First-principles data

We ran r²SCAN+U on MgMn₄O₈ in Cm, monoclinic and found that its volume is 10 Å3/atom. When CsZn2AlTe4 in Cmc21 is calculated with DFT (r2SCAN), the volume is 34 Å3/atom.